Calculated properties

- BaSixGe1−xO3 (x = 0.25) (P2_12_12_1, #19), disordered solid solution: r2SCAN volume per atom 16.8 Å3/atom